Computed values

- indium niobium oxide (In2NbO5) (No. 7): r2SCAN meta-GGA crystallographic density Dx 5.89 g cm⁻³, E_hull (compound itself excluded from the hull) 69 meV atom⁻¹, energy of cohesion 5.38 eV atom⁻¹